First-principles data

Task: estimate the r²SCAN+rVV10 result for a (110) slab of Ag₂ZnGeTe₄ in I4̄, No. 82.
Answer: surface formation energy 0.56 J/m^2